amorphous SiO2 with 4.1 OH per nm², intact adsorbed HF, coverage 0.69 per nm² / r2SCAN on r2SCAN+rVV10 geometries (remark: one small patch, and a learned potential made the glass; the surface is metastable, as it has a lower form) / E$_{vac}$(with adsorbate) − E$_{vac}$(without adsorbate): 0.10 eV
hydroxylated α-Al$_{2}$O$_{3}$ (0001) facet with bridge-bonded OH at a surface concentration of 15.3/nm², intact adsorbed SiF2, coverage 0.73 per nm² / r2SCAN on r2SCAN+rVV10 geometries / E$_{vac}$(with adsorbate) − E$_{vac}$(without adsorbate): 0.86 eV